{"compound": "β-SnF2", "space_group": "P212121", "method": "PBEsol", "average electron effective mass [m_0]": 0.66}
{"compound": "Ba2ZrTiO6", "space_group": "Amm2", "system": "-3% biaxial strain in the (001) plane", "method": "PBE", "average electron effective mass [m_0]": 0.62}
{"compound": "Pb2ZrTiO6 (PZT 50/50)", "space_group": "P4mm, no. 99", "system": "+1.2% isotropic strain within the (001) plane", "method": "LDA", "average electron effective mass [m_0]": 0.84}
{"compound": "Mg2GeSiO6", "space_group": "R3, no. 146", "system": "+0.5% isotropic strain within the (0001) plane", "method": "PBE", "average electron effective mass [m_0]": 0.40}
{"compound": "NaLi2F3", "space_group": "Immm", "method": "PBE", "average electron effective mass [m_0]": 0.69}
{"compound": "ZrHf2S2Se4", "system": "atomically thin sheet, +0.75% in-plane uniaxial strain perpendicular to the shortest lattice vector", "method": "r2SCAN+rVV10", "remark": "doubtful", "average electron effective mass [m_0]": 0.43}
{"compound": "SrZrO3 (strontium zirconate)", "space_group": "Pnma, no. 62", "system": "under uniaxial strain of +1.5% in the [010] direction", "method": "rev-vdW-DF2", "average electron effective mass [m_0]": 0.63}
{"compound": "HfGe4SiN8", "space_group": "C2/m, no. 12", "system": "under uniaxial strain of -1.5% in the [001] direction", "method": "PBE", "average electron effective mass [m_0]": 0.23}